Relaxed structures from a DFT study of the aqueous equilibrium [Ge(OH)6]²⁻ + C9H7NO ⇌ [Ge(C9H6NO)(OH)5]²⁻ + H2O; ligand, in any protonation state: 8-hydroxyquinolinate

They can include metastable forms and fragments. Learned potentials proposed many of the starting structures.

A dissolved species (9 C, 1 Ge, 11 H, 1 N and 6 O atoms, charge -2, singlet), relaxed in B3LYP-D4 in a continuum of water:
28
pbc="F F F"
Ge -0.63 0.666 2.421
O 0.793 0.952 1.022
C 1.079 0.121 0.03
C 2.186 -0.727 0.083
C 2.518 -1.589 -0.985
C 1.754 -1.629 -2.136
C 0.618 -0.785 -2.245
C -0.214 -0.767 -3.397
C -1.304 0.074 -3.444
C -1.566 0.904 -2.328
N -0.816 0.916 -1.242
C 0.269 0.095 -1.168
H 2.804 -0.711 0.985
H 3.396 -2.235 -0.892
H 2.006 -2.294 -2.965
H 0.026 -1.427 -4.235
H -1.962 0.11 -4.315
H -2.43 1.578 -2.339
O -1.107 -1.028 1.687
O -1.971 0.641 3.783
O 0.109 2.297 3.113
O 0.597 -0.345 3.482
O -1.875 1.557 1.313
H -0.476 2.567 3.835
H -1.836 -0.876 1.071
H -1.524 1.479 0.397
H -1.604 0.155 4.535
H 1.159 0.3 3.933

A dissolved species (9 C, 1 Ge, 11 H, 1 N and 6 O atoms, charge -2, singlet), relaxed in B3LYP-D4 in a continuum of water:
28
pbc="F F F"
Ge 0.67 -2.489 0.589
O 0.957 -1.011 -0.818
C 0.881 0.289 -0.586
C 2.025 1.076 -0.431
C 1.95 2.47 -0.215
C 0.733 3.119 -0.144
C -0.464 2.37 -0.295
C -1.752 2.966 -0.235
C -2.878 2.187 -0.389
C -2.713 0.796 -0.602
N -1.533 0.209 -0.664
C -0.403 0.955 -0.516
H 2.999 0.583 -0.484
H 2.878 3.038 -0.102
H 0.67 4.197 0.025
H -1.831 4.044 -0.067
H -3.881 2.615 -0.348
H -3.592 0.154 -0.722
O 0.369 -1.214 1.958
O 1.153 -3.703 -0.807
O -1.151 -2.499 0.067
O 0.367 -3.918 1.815
O 2.514 -2.342 1.03
H -0.581 -1.036 1.988
H 0.366 -3.835 -1.354
H -1.336 -1.609 -0.314
H 0.557 -4.743 1.346
H 3.023 -2.668 0.275

A dissolved species with 12 outer waters (9 C, 1 Ge, 35 H, 1 N and 18 O atoms, charge -2, singlet), relaxed in B3LYP-D4 in a continuum of water:
64
pbc="F F F"
Ge -0.32 -0.082 1.16
O 1.33 -0.635 0.192
C 1.465 -1.661 -0.652
C 1.908 -2.907 -0.22
C 2.098 -3.98 -1.12
C 1.847 -3.83 -2.469
C 1.398 -2.576 -2.96
C 1.121 -2.346 -4.335
C 0.689 -1.106 -4.752
C 0.534 -0.084 -3.786
N 0.783 -0.262 -2.501
C 1.208 -1.481 -2.057
H 2.108 -3.043 0.845
H 2.447 -4.94 -0.733
H 1.989 -4.655 -3.17
H 1.257 -3.164 -5.047
H 0.468 -0.9 -5.801
H 0.193 0.912 -4.087
O -0.979 -1.856 1.11
O -1.879 0.624 2.018
O 0.561 1.618 1.2
O 0.465 -0.565 2.816
O -1.179 0.313 -0.497
H -0.067 2.355 1.329
H -1.536 -1.962 0.326
H -0.521 0.225 -1.216
H -1.713 0.666 2.97
H 1.156 0.075 3.055
O 1.583 2.139 -1.199
H 1.308 1.317 -1.674
H 1.254 1.963 -0.268
O -2.47 -2.838 3.12
H -2.106 -2.329 3.877
H -1.899 -2.525 2.365
O 4.277 1.908 -0.896
H 3.304 2.016 -1.065
H 4.637 1.552 -1.722
O -0.41 4.052 -1.54
H -1.217 3.498 -1.636
H 0.327 3.396 -1.508
O -3.464 -1.165 -0.875
H -2.644 -0.617 -0.819
H -3.812 -1.137 0.043
O 3.837 -0.026 1.086
H 4.107 0.623 0.397
H 2.918 -0.272 0.816
O -3.305 2.789 1.261
H -2.808 1.984 1.565
H -3.286 2.702 0.284
O -4.14 -0.874 1.879
H -3.352 -0.269 1.913
H -3.797 -1.666 2.343
O -1.098 -1.128 4.904
H -0.477 -0.907 4.149
H -0.544 -1.561 5.569
O -2.608 2.347 -1.414
H -2.085 1.566 -1.062
H -3.144 1.998 -2.14
O 2.593 1.654 2.971
H 3.193 1.086 2.438
H 1.834 1.782 2.344
O -0.873 4.175 1.264
H -0.686 4.225 0.3
H -1.777 3.788 1.311
